First-principles data

| compound | space group | method | layer spacing in the crystal [Å] | shortest contact between layers [Å] |
|---|---|---|---|---|
| KNpBr6 | C2/m | r2SCAN+rVV10 | 5.52 | 3.57 |
| Ga1 Se2 | Pm, no. 6 | r2SCAN+rVV10 | 5.72 | 3.21 |
| Dy1 I1 S1 | Pmmn, no. 59 | r2SCAN+rVV10 | 9.15 | 4.22 |
| In3SCl7 | P3m1 | r2SCAN+rVV10 | 5.91 | 3.62 |